Computed values

Task: estimate the LAK result for Si in place of Hf in the a-HfO2 stack between TaN(001) electrodes (d = 2.4 Å from the electrode's outermost plane, interface 1, 1 N + 6 O coordination, 8.0×10¹³ cm^-2) (remark: one site in one model).
Answer: defect-induced gain in Bader electrons of the electrode 1.39 and Q_Bader(Si) 3.30 e

Task: estimate the hybrid DFT (HSE06) result for an O vacancy in a stack of amorphous HfO2 between TiN(001) electrodes with 5.2 more O per nm² (2.1 Å from the electrode's outer plane at interface 2, at a site bonded to 2 Hf + 1 Ti, 8.6×10¹³ per cm²) (remark: one site in one model; includes another atom's leaving its site).
Answer: defect-induced gain in Bader electrons of the electrode 0.81

Q: What does hybrid DFT (HSE06) give for a substitutional La_Hf defect in an o-Hf0.5Zr0.5O2 stack with TiN(111) contacts on both sides and 5.6×10¹⁴ cm⁻² of additional O (2.8 Å off the electrode's outermost plane at interface 1, site: 7 O, 6.3×10¹³ per cm²) (remark: one site in one model; run without spin)?
A: The defect-induced gain in Bader electrons of the electrode is -0.42 and the Q_Bader(La) is 2.04 e.

Q: What does hybrid DFT (HSE06) give for an O vacancy in a stack of amorphous HfO2 between W(110) electrodes (1.2 Å from the electrode's outer plane at interface 1, at a site bonded to 1 Hf + 3 W, 8.8×10¹³ per cm²) (remark: one site in one model)?
A: The defect-induced gain in Bader electrons of the electrode is 1.04.